First-principles data

| Formula | Symmetry | Case | Method | Result | experiment |
|---|---|---|---|---|---|
| trigonal LN | - | - | mBEEF | computed maximum gap around the Fermi energy 3.951 eV; computed gap between the highest occupied and lowest unoccupied levels 3.951 eV | optical gap 3.7 eV (single crystal) |
| rhombohedral ordered Ba0.5Sr0.5Cd1.5Hg0.5 | R3m, No. 160 | - | PET-OMAD-S (machine-learned potential) | K0 34 GPa | - |
| SnSSe | C2/c | sheet, 1 layer | r²SCAN+D3(BJ) | E_form -0.44 eV/atom | - |
| HP2-SiS2 | P21/c | Te substituting for Si (site 2 of 3), 1 in 12 | hybrid DFT (HSE06) | computed maximum gap around the Fermi energy 2.259 eV; computed gap between the highest occupied and lowest unoccupied levels 2.259 eV | - |